reaction Co(tmeda)Cl* + Al(CH3)3Cl* → Co(tmeda)(CH3)Cl* + Al(CH3)2Cl* on Co(0001), tmeda: tetramethylethylenediamine by harmonic transition-state theory on r²SCAN+rVV10//rev-vdW-DF2 (remark: the same calculation in rev-vdW-DF2 missed its lab check on barriers; a pose with a barely broken bond is lower; a bond is so stretched that an adsorbate may be little more than its pieces; its magnetic state may differ from rev-vdW-DF2's; the barrier may be far too high, as the path may not begin at the reactant's lowest pose; the path's real top is probably higher; only an estimate, as no saddle converged; a reactant or product has no intact minimum) => base-10 logarithm of the per-site forward rate constant in s⁻¹ at 200 °C and unit coverages 1.2, base-10 logarithm of the per-site forward rate constant in s⁻¹ at 300 °C and unit coverages 3.0, base-10 logarithm of the per-site forward rate constant in s⁻¹ at 400 °C and unit coverages 4.2
reaction MoO2(acac)2* → MoO2(acac)* + acac* on Mo(110) precovered with 14.3 Al per nm², 1.75 nm² cell, acac: acetylacetonate by harmonic transition-state theory on optB88-vdW//rev-vdW-DF2 (remark: the same calculation in rev-vdW-DF2 missed its lab check on clean surfaces' barriers; the barrier may be too high, as the path starts above the reactants' lowest state; a lower path, on which other bonds change too, may exist; only an estimate, as no saddle converged; may be too fast, as any rise to the separated fragments isn't counted; further bonds break past the saddle) => log10(k_1/s⁻¹), forward step, T = 200 °C -3.7, log10(k_1/s⁻¹), forward step, T = 300 °C -0.6, log10(k_1/s⁻¹), forward step, T = 400 °C 1.6, log10 of the reaction probability per gas-surface collision at 300 °C 0.0
dissociation of CH2* into CH* and H* on the Si-terminated HfSi(210) surface (lattice parameters b < c < a) by harmonic transition-state theory on r²SCAN+rVV10//rev-vdW-DF2 (remark: the same calculation in rev-vdW-DF2 missed its lab check on barriers) => log10(k_1/s⁻¹), forward step, T = 200 °C 2.9, log10(k_1/s⁻¹), forward step, T = 300 °C 4.7, log10(k_1/s⁻¹), forward step, T = 400 °C 6.0, base-10 logarithm of the per-site reverse rate constant in s⁻¹ at 300 °C and unit coverages 6.4
the reaction Ta(CH3O)4(NH3)* → Ta(CH3OH)(CH3O)3(NH2)* on N-terminated ε-TaN(10-11) by harmonic transition-state theory on optB88-vdW//rev-vdW-DF2 (remark: the same calculation in rev-vdW-DF2 missed its lab check on barriers) => log10(k_1/s⁻¹), forward step, T = 200 °C 3.2, log10(k_1/s⁻¹), forward step, T = 300 °C 5.0, log10(k_1/s⁻¹), forward step, T = 400 °C 6.2, lg(k_rev/s⁻¹) at 300 °C 8.5